Relaxed structures from a DFT study of interstitial O near the interface of amorphous SiO2 on amorphous InGaZnO4

They can include metastable forms and reference structures, such as a clean host or a free molecule. Learned potentials proposed many of the starting structures, and made any amorphous part.

A periodic cell (Ga20In20O150Si35Zn20), relaxed in r2SCAN:
245
Lattice="11 0 0 0 11 0 0 0 26.3236" pbc="T T T"
O 6.86 4.501 0.102
Si 9.291 10.049 0.104
O 7.595 9.942 0.191
O 4.641 10.25 0.21
O 9.74 0.522 0.429
O 6.666 1.845 0.403
Zn 8.774 2.093 0.602
O 4.597 3.735 0.604
Zn 0.46 5.75 0.572
O 1.543 7.426 0.572
Ga 6.227 0.111 0.742
O 2.093 2.466 0.753
O 1.969 10.375 0.851
In 5.413 5.776 1.02
O 9.575 5.981 1.082
O 6.723 7.401 1.16
O 10.003 9.014 1.161
Ga 0.87 8.742 1.914
Zn 2.957 3.857 1.971
In 8.704 7.547 2.01
In 1.804 0.993 2.232
O 8.996 3.182 2.171
O 1.032 4.712 2.202
O 6.011 10.799 2.515
Zn 4.536 9.402 2.64
O 4.218 5.394 2.696
Ga 10.632 3.602 2.844
O 2.612 8.46 2.863
O 5.955 2.833 3.16
O 10.864 7.542 3.171
O 0.651 10.259 3.212
O 3.436 10.923 3.322
O 0.398 2.029 3.396
O 3.099 2.523 3.442
Zn 7.814 2.474 3.492
Zn 3.604 6.993 3.738
O 8.171 8.629 3.692
Ga 5.478 4.487 3.792
O 6.931 5.617 3.831
Zn 0.731 5.936 3.845
Zn 7.331 10.309 3.899
In 4.965 1.207 3.993
O 5.07 8.24 4.184
Ga 2.192 9.841 4.183
O 8.52 0.82 4.272
O 10.265 4.588 4.426
In 10.598 0.577 4.727
Zn 6.757 7.423 4.783
O 2.33 6.171 4.943
In 9.895 8.249 4.943
Ga 2.511 2.226 5.175
In 8.301 4.973 5.349
O 6.067 10.903 5.297
O 1.733 0.563 5.424
O 4.693 4.61 5.449
O 7.218 3.158 5.572
O 2.623 8.993 5.737
O 8.451 6.978 5.751
O 4.226 1.925 5.917
Zn 4.948 9.301 5.958
O 10.714 9.843 5.991
Zn 10.832 3.73 6.15
O 1.787 3.59 6.209
O 0.104 6.977 6.194
O 10.061 1.937 6.261
Ga 3.087 4.979 6.306
In 7.831 1.228 6.37
Ga 1.828 7.49 6.437
Ga 5.558 3.498 6.717
O 6.096 7.913 6.864
O 9.402 4.745 7.231
O 8.229 10.382 7.226
In 1.945 10.469 7.257
O 2.914 6.417 7.447
Ga 4.473 0.939 7.647
O 6.512 4.931 7.625
O 4.199 10.13 7.601
O 6.067 1.842 7.652
Ga 10.03 6.499 7.65
Ga 7.437 8.805 7.754
O 3.908 3.933 7.875
Zn 10.008 9.705 7.886
O 2.702 1.239 8.159
Zn 10.252 2.007 8.21
O 9.067 7.948 8.226
O 1.414 8.735 8.296
O 8.379 2.265 8.399
Zn 5.645 6.65 8.362
Ga 2.391 2.995 8.53
Ga 7.899 4.089 8.549
O 0.079 0.296 8.586
O 0.592 3.277 8.845
O 0.336 6.086 8.93
In 2.276 6.887 9.42
Ga 6.79 1.531 9.494
O 4.302 7.619 9.498
O 6.848 9.144 9.468
O 5.076 0.708 9.751
Zn 4.834 4.156 9.803
In 4.833 9.584 9.788
O 6.604 3.387 9.915
Ga 10.752 4.58 9.887
O 8.908 4.957 9.861
O 0.586 0.356 9.973
O 3.235 2.992 10.241
Zn 1.151 9.509 10.164
O 6.312 6.192 10.4
In 8.768 9.273 10.55
O 3.523 5.517 10.607
O 7.865 0.955 10.895
O 3.013 10.128 10.908
In 3.337 1.138 11.109
Ga 7.943 5.909 11.182
O 1.55 7.955 11.175
O 9.962 2.895 11.258
Ga 4.796 6.725 11.33
O 0.684 5.023 11.42
Ga 10.845 1.304 11.519
Zn 2.464 4.167 11.593
O 9.136 7.197 11.653
In 7.841 2.892 11.757
O 1.497 1.909 12.036
O 4.844 8.458 12.075
O 5.785 2.577 12.37
In 0.256 6.907 12.413
O 7.606 9.39 12.444
O 10.141 0.015 12.645
O 7.632 4.776 12.606
Zn 8.008 0.251 12.818
Zn 10.808 3.921 12.791
In 2.848 8.951 12.844
O 4.606 5.739 13.106
O 3.748 1.153 13.199
Zn 8.606 8.024 13.431
O 6.112 0.148 13.545
O 2.498 4.206 13.539
O 2.251 6.921 13.507
Ga 5.925 9.247 13.453
Si 5.297 1.564 13.579
O 10.496 8.513 13.554
O 10.318 5.567 13.718
O 1.464 10.305 13.677
O 8.375 2.001 13.758
Si 10.88 10.066 13.796
In 6.027 4.287 13.945
Si 3.175 5.657 13.957
In 2.024 2.051 14.097
O 10.91 2.607 14.178
O 6.902 7.953 14.457
O 4.23 9.266 14.522
O 5.368 2.531 14.852
Si 9.431 2.532 14.876
Si 9.773 5.438 15.232
O 10.157 10.391 15.214
O 8.983 4.03 15.333
O 6.385 5.488 15.504
O 3.491 5.661 15.539
O 8.773 6.674 15.567
Si 7.131 6.864 15.667
O 2.188 2.123 16.069
Si 4.166 9.764 16.083
O 9.54 1.676 16.235
O 0.071 5.454 16.178
O 5.469 10.689 16.287
Si 9.496 0.087 16.512
O 2.84 10.605 16.462
O 7.954 10.684 16.716
O 4.544 3.789 17.098
Si 3.677 5.133 17.06
O 6.713 7.504 17.09
O 4.282 8.543 17.126
Si 2.607 1.062 17.182
Si 6.562 0.212 17.342
O 6.464 1.826 17.475
O 2.185 4.912 17.679
Si 0.631 5.362 17.674
Si 5.308 7.558 17.899
O 10.287 10.683 17.853
O 3.95 1.444 18.011
Si 5.105 2.571 17.974
O 4.505 6.169 17.992
O 1.48 0.996 18.334
O 0.516 6.855 18.31
O 10.69 4.354 18.522
O 6.341 10.594 18.83
Si 0.059 0.599 18.941
O 10.12 1.885 19.252
O 5.732 8.095 19.377
O 5.431 3.118 19.47
O 2.517 7.989 19.653
Si 10.386 3.382 19.774
Si 1.08 7.239 19.763
Si 5.767 9.617 19.968
O 0.287 10.82 20.322
O 3.126 3.947 20.449
O 4.215 9.899 20.368
O 1.268 5.875 20.595
O 0.076 8.221 20.566
O 0.673 3.334 20.749
Si 4.708 3.826 20.707
O 9.122 3.914 20.659
O 5.251 5.339 20.926
Si 3.242 8.732 20.907
Si 1.761 4.445 21.13
Si 0.528 9.594 21.318
O 6.589 9.78 21.344
O 3.988 7.596 21.801
O 2.078 9.445 21.771
O 4.933 2.976 22.062
Si 4.979 6.369 22.137
Si 8.798 3.885 22.243
O 6.419 6.966 22.509
O 7.515 2.959 22.55
O 1.925 4.632 22.723
O 10.704 9.84 22.663
O 8.508 5.374 22.856
O 8.844 8.013 22.851
Si 6.645 10.341 22.876
O 5.982 0.811 23.003
Si 6.073 2.412 23.048
O 10.121 3.381 23.023
Si 7.844 6.808 23.207
O 8.228 10.57 23.176
O 4.358 5.506 23.392
Si 9.358 9.451 23.417
Si 2.911 4.981 23.941
O 5.98 9.349 23.947
O 5.758 2.938 24.551
Si 10.517 3.401 24.593
O 0.683 2.31 24.844
O 2.944 3.609 24.82
O 2.356 6.257 24.797
O 7.612 6.809 24.829
O 9.667 9.384 24.995
O 2.794 9.016 25.137
O 2.918 0.846 25.183
O 10.856 4.893 25.189
O 9.083 3.139 25.348
Si 2.188 2.304 25.46
In 6.234 8.35 25.672
In 8.683 5.218 25.755
Si 2.748 7.503 25.767
Si 3.069 10.406 25.968
Si 5.904 3.193 26.138
O 4.31 7.235 26.249

A periodic cell (Ga40In40O301Si70Zn40, charge +2), relaxed in HSE06:
491
Lattice="11 11 0 -11 11 0 0 0 26.3236" pbc="T T T"
O -4.13 15.54 0.02
O -4.102 4.542 0.067
Si -1.703 10.074 0.076
Si 9.312 10.068 0.089
O -6.313 10.313 0.117
O -3.394 9.965 0.166
O 7.62 9.962 0.178
O 4.681 10.304 0.169
O -1.258 11.544 0.394
O 9.761 11.539 0.391
O -4.31 12.887 0.387
O 6.712 12.891 0.396
O 1.565 7.474 0.501
Zn 8.847 13.14 0.526
Zn 0.457 16.804 0.538
Zn 0.462 5.796 0.558
Zn -2.187 13.135 0.571
O -6.371 14.764 0.557
O 4.643 14.771 0.56
O 1.563 18.482 0.568
O 2.127 2.486 0.729
Ga -4.752 11.15 0.697
Ga 6.27 11.156 0.701
O 2.153 13.499 0.701
O 2.02 10.42 0.782
In -5.579 5.804 0.931
In 5.41 5.801 0.919
O -8.952 10.413 0.852
O -1.438 6.021 1.013
O -1.436 17.045 1.038
O -4.29 7.435 1.11
O 6.702 7.436 1.141
O -1.003 9.051 1.154
O -0.999 20.055 1.185
Ga 0.922 8.76 1.85
Zn 3.026 3.862 1.947
In -2.322 7.581 1.908
Zn 3.022 14.869 1.934
In -2.332 18.596 1.948
Ga 0.919 19.772 1.91
O -1.901 3.171 2.143
O 1.083 4.735 2.179
In -9.108 12.017 2.214
In 1.866 12.016 2.157
O -1.937 14.216 2.154
O 1.063 15.743 2.163
O -4.937 10.809 2.475
O 6.082 10.845 2.478
Zn 4.586 9.444 2.556
O 4.338 5.424 2.671
Zn -6.376 9.416 2.702
O 4.342 16.42 2.681
Ga -0.283 3.612 2.833
O 2.681 8.491 2.784
Ga -0.313 14.63 2.835
O -8.3 8.478 2.864
O -0.033 7.512 3.066
O 0.721 10.282 3.12
O -4.982 13.878 3.176
O 6.037 13.872 3.194
O -0.061 18.566 3.165
O 0.72 21.275 3.197
O -7.484 10.944 3.348
O 3.491 10.968 3.253
O 0.481 13.059 3.335
O 0.481 2.037 3.39
O -7.841 13.519 3.413
Zn 7.886 13.453 3.407
O 3.162 13.557 3.409
Zn -3.119 13.533 3.48
Zn 3.661 7.034 3.682
O -2.807 8.564 3.671
O 8.19 8.584 3.73
Zn 3.7 18.004 3.703
Zn -3.553 10.325 3.807
Ga -5.422 15.544 3.788
Ga 5.572 15.53 3.808
Zn 0.786 16.933 3.788
O -3.972 5.644 3.934
Zn 0.835 5.939 3.853
Zn 7.375 10.326 3.874
In 5.005 12.243 3.949
O -3.971 16.682 3.945
In -5.947 12.23 3.982
O 5.123 8.29 4.108
Ga 2.25 9.866 4.096
Ga -8.744 9.862 4.162
O -2.409 11.856 4.217
O -5.849 8.242 4.254
O 8.578 11.844 4.292
O -0.657 4.562 4.436
O -0.662 15.585 4.458
In -0.337 11.62 4.622
In -0.335 0.632 4.711
Zn 6.785 7.46 4.807
In -0.997 8.196 4.779
O 2.447 6.18 4.922
Zn -4.13 7.426 4.851
O 2.409 17.134 4.891
In -1.04 19.279 4.882
Ga -8.43 13.215 5.148
Ga 2.541 13.241 5.124
O -4.785 10.931 5.237
O 6.095 10.941 5.242
In -2.579 4.955 5.358
O -9.224 11.557 5.432
O 1.775 11.572 5.355
O -6.214 15.598 5.445
In -2.594 16.017 5.391
O -3.647 14.202 5.543
O 4.771 15.641 5.469
O 2.69 9.041 5.65
O 7.281 14.2 5.623
O -8.381 9 5.719
O -2.349 6.963 5.834
Zn 4.914 9.379 5.826
O -0.422 9.867 5.752
Zn -5.844 9.364 5.947
O -6.731 12.902 5.884
O 4.254 12.961 5.87
O -0.341 20.902 5.931
O -2.373 18.023 5.966
O 1.858 3.605 6.143
O 0.256 7.032 6.087
Zn -0.096 3.711 6.19
O 1.841 14.598 6.186
Zn -0.137 14.659 6.229
O 0.187 18.119 6.186
Ga 3.154 4.964 6.251
In -3.036 12.266 6.311
O -0.84 12.858 6.284
Ga 3.159 15.945 6.321
Ga 1.953 18.412 6.265
O -0.848 1.894 6.353
In 7.893 12.286 6.355
Ga 1.973 7.544 6.481
Ga -5.33 14.523 6.705
Ga 5.642 14.535 6.724
O 6.082 7.944 6.762
O -4.727 7.97 6.948
O -1.514 4.78 7.25
O 8.151 10.404 7.226
In -8.904 10.459 7.233
In 1.958 10.514 7.206
O -1.52 15.767 7.266
O 3.178 6.422 7.401
Ga -0.974 6.644 7.449
O 2.936 17.417 7.424
O -6.705 10.172 7.515
O 4.204 10.201 7.511
O -2.847 10.562 7.505
O -4.83 12.86 7.536
Ga -0.987 17.58 7.511
Zn -0.967 9.869 7.62
Ga -6.471 12.004 7.63
Ga 4.451 12.018 7.574
O 6.093 12.834 7.615
O -4.455 4.932 7.705
Ga 7.319 8.868 7.732
Zn 10.002 10.088 7.737
O -4.432 15.908 7.667
Ga -3.435 8.861 7.896
O -7.012 14.909 7.88
O 3.95 14.934 7.901
Zn 5.244 6.622 8.035
O 1.648 8.631 8.119
O 2.707 12.309 8.124
O -1.747 8.146 8.24
O -8.27 12.261 8.153
Zn -0.696 2.075 8.346
Zn -0.581 12.704 8.316
Zn -5.268 6.671 8.407
O -2.465 13.234 8.374
O 8.41 13.267 8.385
O -2.129 18.874 8.413
O 0.328 10.998 8.47
Ga 2.392 14.042 8.53
O 1.617 19.902 8.452
Ga 2.496 3.011 8.605
Ga -3.073 4.062 8.592
Ga -3.03 15.021 8.579
O 0.369 6.211 8.749
O 0.057 0.35 8.837
O 0.575 14.314 8.803
O 0.327 17.25 8.845
O 0.686 3.362 8.864
Ga -4.068 12.431 9.295
O -1.438 19.841 9.25
In 2.222 7.026 9.418
O 6.639 9.211 9.394
Ga 6.726 12.45 9.421
In 2.303 18.02 9.366
O 4.307 7.643 9.491
O -6.631 7.667 9.504
O -4.116 9.038 9.614
In 4.599 9.652 9.623
O -5.88 11.715 9.563
Ga -0.206 4.779 9.696
In -6.166 9.64 9.684
O 4.966 11.742 9.7
Ga -0.234 15.737 9.704
Zn 4.85 15.14 9.842
Zn -6.014 15.18 9.821
O -2.06 4.956 9.868
O -4.283 14.219 9.919
O 6.625 14.285 9.932
O -2.078 15.913 9.911
Zn 0.93 9.736 10.035
Zn -9.602 9.644 10.245
O -0.048 21.94 10.221
O 3.16 14.042 10.283
O -7.647 14.078 10.301
O -4.72 6.077 10.447
O -4.976 16.83 10.459
O 3.471 16.597 10.583
O 3.239 5.687 10.673
O 7.761 11.63 10.728
In 8.125 9.414 10.794
O 2.835 10.174 10.762
O -3.296 11.641 10.76
In -2.617 9.625 10.932
O -0.69 10.373 10.892
O -7.838 10.247 10.976
O 1.369 8.085 11.121
In 3.197 12.155 11.07
Ga -3.05 5.858 11.207
In -7.368 12.257 11.231
Ga -3.266 16.724 11.153
O 1.597 18.978 11.225
O -1.154 2.66 11.305
Ga -6.21 6.723 11.345
Ga 4.654 6.739 11.305
O 0.497 5.046 11.373
O 0.538 15.983 11.376
O -1.293 13.502 11.465
Zn 2.312 4.214 11.551
Zn 2.386 15.28 11.555
O -2.507 18.306 11.559
Ga -0.108 1.218 11.705
O -2.023 7.305 11.671
In 7.803 13.621 11.722
In -3.357 13.506 11.824
Ga -0.417 11.924 11.873
O 1.568 1.873 11.987
O 1.291 12.618 12.01
O 4.742 8.478 12.087
O -6.136 8.41 12.164
O -5.447 13.071 12.179
O 5.818 13.45 12.345
In 0.191 6.956 12.392
O -3.277 4.589 12.539
O -3.48 15.505 12.544
In 0.446 17.816 12.534
Zn -0.543 14.853 12.617
Zn -0.54 3.972 12.653
In 2.72 8.943 12.77
O 7.572 9.485 12.766
O 10.081 10.933 12.776
In -8.11 8.953 12.872
O -3.372 9.49 12.857
O 4.577 5.738 13.111
O 3.651 12.198 13.116
O 4.648 16.639 13.086
O 2.205 6.91 13.445
O -7.38 12.014 13.41
Zn -2.521 18.823 13.446
O -0.625 19.366 13.424
O 2.468 4.228 13.509
O -1.023 11.074 13.462
Zn 7.966 11.196 13.471
O 2.486 15.176 13.486
O 2.329 17.854 13.521
Zn -2.425 7.896 13.564
Ga -5.135 9.144 13.618
Ga 5.754 9.204 13.563
Si 5.187 12.545 13.564
O -0.816 16.549 13.644
O -0.773 5.595 13.701
O -0.56 8.416 13.728
O -9.618 10.069 13.7
O 5.957 11.118 13.669
Si -5.825 12.443 13.651
O 1.41 10.169 13.789
Si -0.191 20.88 13.825
Si 3.137 5.671 13.938
O -4.987 11.07 13.871
Zn -3.014 11.15 13.889
O 8.334 13.003 13.894
In 6.106 15.217 13.9
O -0.121 2.631 14.03
O -2.764 13.075 14.001
In 1.898 13.07 14.023
In -4.98 15.386 13.983
Si 3.235 16.566 13.955
In 1.99 2.195 14.09
Si -0.118 9.904 14.184
O -0.144 13.743 14.164
O -4.193 7.745 14.48
O 6.72 7.84 14.464
O -6.817 9.168 14.609
O 4.103 9.22 14.561
O -5.653 13.626 14.698
O 5.257 13.561 14.786
Si -1.49 2.519 14.907
Si -1.541 13.558 14.976
Si -1.243 16.462 15.215
Si -1.194 5.444 15.255
O 10.085 10.139 15.27
O -1.889 3.993 15.436
O -4.541 5.293 15.54
O 3.469 5.67 15.519
O -1.955 15.044 15.505
O 3.534 16.6 15.529
O -2.283 17.698 15.468
O -2.25 6.622 15.622
O -4.594 16.426 15.62
Si -3.9 6.712 15.719
O -0.599 10.043 15.738
Si -3.921 17.843 15.707
O 2.162 13.003 15.981
O 0.135 5.549 16.14
Si 4.082 9.691 16.131
O -8.916 13.055 16.063
O 0.064 16.63 16.126
O -1.258 1.554 16.163
Si -6.9 9.69 16.162
O -1.277 12.561 16.216
O 5.398 10.603 16.329
O -5.588 10.588 16.392
O -8.214 10.549 16.496
O -3.073 10.766 16.501
Si 9.495 10.999 16.516
O 2.765 10.507 16.551
O 7.903 10.771 16.593
Si -1.467 11.021 16.68
Si 3.672 5.129 17.039
O -6.525 14.744 17.032
O -4.347 7.389 17.104
O 6.724 7.51 17.123
O 4.253 8.454 17.143
O 4.44 14.723 17.119
Si 3.636 16.093 17.066
O -6.779 8.457 17.177
Si -8.47 12.017 17.18
Si 2.497 11.999 17.165
Si -4.438 11.189 17.319
Si 6.513 11.182 17.323
O -4.615 12.794 17.435
O 6.332 12.78 17.467
O 2.119 15.933 17.625
Si 0.601 16.478 17.637
O 2.187 4.954 17.675
Si 0.647 5.437 17.658
Si -5.732 7.492 17.937
Si 5.31 7.522 17.928
O 10.171 10.653 17.927
Si -5.969 13.55 17.948
O 4.556 6.105 17.982
O -7.126 12.43 17.993
O 3.801 12.412 18.049
Si 4.983 13.511 18.004
O 4.468 17.102 18.023
O -1.051 10.76 18.201
O 1.277 11.947 18.219
O 0.545 6.924 18.296
O -9.588 11.91 18.331
O 0.569 17.968 18.275
O -0.327 4.43 18.467
O -0.385 15.512 18.486
O -4.48 10.545 18.8
O 6.418 10.538 18.805
Si -0.019 0.612 18.963
Si -0.052 11.7 19.066
O -0.892 1.956 19.193
O -0.909 13.047 19.304
O -5.248 8.083 19.371
O 5.741 8.071 19.393
O -5.627 14.129 19.42
O 5.366 14.077 19.475
O 2.562 8.018 19.649
O 2.574 19.124 19.594
Si -0.614 3.451 19.718
Si 1.102 7.321 19.748
Si 1.16 18.346 19.718
Si -0.659 14.56 19.764
Si -5.135 9.61 19.94
Si 5.823 9.6 19.965
O -6.673 9.969 20.32
O 3.131 4.046 20.448
O 4.282 9.913 20.364
O -10.825 10.903 20.386
O 0.124 8.367 20.495
O 0.316 11.005 20.461
O 3.106 14.916 20.49
O 1.409 16.985 20.527
O 0.153 19.296 20.547
O -1.864 3.98 20.62
O 1.24 5.96 20.599
O 0.684 3.407 20.674
O 0.63 14.512 20.722
Si 4.691 14.831 20.711
Si -6.293 14.855 20.681
O -1.909 15.085 20.668
O 5.301 5.346 20.905
Si -7.696 8.843 20.854
Si 3.289 8.761 20.897
O 5.2 16.362 20.882
Si 1.749 4.522 21.104
Si 1.774 15.544 21.115
Si 0.583 9.686 21.333
O -4.315 9.771 21.309
O 6.662 9.783 21.322
Si 0.568 20.665 21.32
O -6.986 7.678 21.745
O 2.137 9.504 21.748
O -8.855 9.597 21.689
O 4.018 7.611 21.785
O -6.055 13.976 22.013
Si -6.029 6.421 22.077
Si 5.003 6.378 22.109
O 4.974 14.015 22.07
Si -2.17 3.933 22.205
Si -2.204 14.943 22.25
O -4.566 6.97 22.432
O 6.437 6.974 22.505
O -3.479 14.003 22.515
O 7.56 13.999 22.513
O 1.903 4.669 22.701
O -0.221 9.815 22.705
O 1.897 15.744 22.709
O -0.201 20.801 22.712
O -2.469 5.409 22.842
O -2.142 8.037 22.82
Si -4.283 10.362 22.827
Si 6.725 10.37 22.842
O -2.124 19.024 22.839
O -4.961 11.823 22.928
O -0.839 3.435 22.974
O 6.067 11.84 22.953
Si -4.91 13.422 22.997
Si 6.131 13.438 23.02
O -0.876 14.409 22.997
O -2.488 16.393 22.955
O -2.705 10.598 23.14
O 8.31 10.583 23.14
Si -3.155 6.842 23.157
Si -3.146 17.849 23.217
O 4.36 5.507 23.342
O 4.34 16.591 23.347
Si 9.415 9.45 23.414
Si -1.603 9.458 23.402
Si 2.909 5.014 23.898
O -4.952 9.371 23.892
O 6.053 9.398 23.922
Si 2.909 16.051 23.911
Si -0.454 3.457 24.544
O -5.232 13.918 24.51
O 5.82 13.947 24.528
Si -0.46 14.444 24.561
O 2.381 6.307 24.739
O 0.691 2.358 24.83
O 2.942 3.654 24.796
O -3.405 6.841 24.776
O 0.714 13.365 24.815
O 2.969 14.664 24.765
O 2.362 17.299 24.809
O -3.378 17.879 24.835
O -1.335 9.378 24.986
O -1.316 20.373 24.999
O -8.196 9.062 25.116
O 2.843 9.064 25.078
O -8.085 11.884 25.144
O 2.957 11.895 25.121
O -0.127 4.941 25.154
O -0.137 15.938 25.158
O -1.894 3.197 25.285
O -1.884 14.185 25.329
Si 2.198 2.342 25.433
Si 2.227 13.351 25.405
In -4.757 8.396 25.622
In 6.251 8.397 25.64
In -2.296 5.268 25.668
Si 2.771 7.552 25.7
In -2.296 16.259 25.7
Si 2.76 18.557 25.752
Si -7.896 10.454 25.93
Si 3.114 10.456 25.902
Si -5.069 14.215 26.084
Si 5.958 14.226 26.105
O -6.679 7.283 26.221
O 4.329 7.275 26.189
